Computed values

crystal; symmetry; system; method; remark; substitution energy E_sub [eV]
trigonal gallium aluminum phosphide GaAl5P6; P31m, no. 157; O replacing P (site 2 of 3), 1 out of 18; hybrid DFT (HSE06); doubtful: it includes the strain energy of another functional's geometry; -0.8
tetragonal lithium copper indium selenide LiCuIn2Se4; I-42m, no. 121; Cd replacing In, 1 out of 8; DFT-PBEsol; -; 0.6
monoclinic Ba3Zn2Sn2 intermetallic; C2/m, no. 12; Hg replacing Zn, 1 out of 8; PET-OMAD-S (machine-learned potential); -; -0.6
trigonal magnesium niobium oxide Mg3Nb6O11; P-3m1, no. 164; Al replacing Mg (6-fold site), 1 out of 6; vdW-DF2; -; 0.7
orthorhombic zirconium iron silicide Zr3Fe2Si3; Cmcm, no. 63; Sn replacing Si (next to 2 Fe and 7 Zr), 1 out of 18; DFT (r2SCAN); -; 1.2
SrCu; P63/mmc; Pt substituting for Cu (site 2 of 2), 1 in 16; DFT-PBEsol; doubtful; -1.5
vacancy-ordered double perovskite Rb2PdI6; -; K replacing Rb, 1 out of 8; hybrid DFT (HSE06); -; 0.2
In3Ga2P5; Cm; Al substituting for In (site 1 of 3), 1 in 9; DFT (r2SCAN); -; -0.8
monoclinic SrLa5Au6 intermetallic; C2/m, no. 12; Ga replacing Au (next to 6 Au, 6 La and 2 Sr), 1 out of 18; DFT (r2SCAN); doubtful; 0.5
tetragonal indium gallium antimonide In2Ga5Sb7; I-4m2, no. 119; Si replacing Ga (site 1 of 3), 1 out of 10; DFT-PBEsol; doubtful; 1.1
chalcopyrite CuGaS2; I-42d, no. 122; Sc replacing Cu, 1 out of 10; hybrid DFT (HSE06); doubtful: it includes the strain energy of another functional's geometry; 0.5
hexagonal WC; P-6m2; Mn substituting for W, 1 in 18; DFT (r2SCAN); -; 1.6
Sr4Zn; Pm-3m; Al substituting for Zn, 1 in 8; DFT (r2SCAN); -; 0.4
tetragonal zinc tantalum nitride ZnTa2N4; I4_1/amd, no. 141; Ga replacing Zn, 1 out of 4; OFR2; doubtful: it includes the strain energy of another functional's geometry; -0.6
trigonal niobium germanide NbGe2; P3_212, no. 153; Pt replacing Ge, 1 out of 18; MACE-MPA-0 (machine-learned potential); -; 0.1
tetragonal Pt6AuGa intermetallic; P4/mmm, no. 123; Ag replacing Au, 1 out of 4; DFT-PBEsol; -; -0.1